{"formula": "AlCr", "sg": "Cmcm, no. 63", "xc": "r2SCAN", "remark": "doubtful", "V/N [Å^3/atom]": 13.2}
{"formula": "BiLuAg2Te4", "sg": "P2/m, no. 10", "xc": "AM05", "V/N [Å^3/atom]": 27.8}
{"formula": "GaAl2P3", "sg": "Immm", "xc": "GFN1-xTB (tight binding)", "V/N [Å^3/atom]": 17.7}
{"formula": "Ga2In2AsP2Sb", "sg": "P2, no. 3", "case": "+1% biaxial strain parallel to (100)", "xc": "HISS", "V/N [Å^3/atom]": 25.4}